CdK2F2Cl2 in P4/mmm by r2SCAN+D3(BJ) → mass density 2.831 g cm⁻³, mean distance to the closest neighbouring atom 2.526 angstrom, a 4.450 angstrom, c-axis lattice parameter 8.872 angstrom, mean distance between the Cl site and its first-shell neighbors 2.564 angstrom
Sn3SrO4 in Cm by vdW-DF-cx (remark: doubtful) → harmonic average of the effective mass of holes over crystal directions 1.038 m_0
4H-germanium carbide, -1% biaxial strain in the (0001) plane by DFT-PBEsol → min. optical phonon freq. at Γ (imag. as negative) 117.2 cm^-1
ordered WSe1.5Te0.5, two-dimensional crystal, +0.75% uniaxial strain in its plane, at right angles to a shortest lattice vector by PBE0@PBE (remark: doubtful) → electron affinity (EA) 3.24 eV
B20 CoSi in P213, -3% uniaxial strain along [001], other dimensions held by DFT-PBEsol → ΔE vs. the undeformed cell 13.79 meV atom⁻¹, uniaxial stress σ (positive in tension) -14.11 GPa
zinc-blende GaAs in F-43m by hybrid DFT (HSE06) → calculated E_g 1.01 eV [lab value: band gap 1.43 eV (sphalerite, at Γ)]
cubic diamond (carbon) by rVV10 → calculated E_g 4.28 eV [lab value: band gap 5.4 eV (diamond, 300 K)]
AlB3N4 in P-6m2, at 8 GPa by rev-vdW-DF2 → calculated E_g 0.00 eV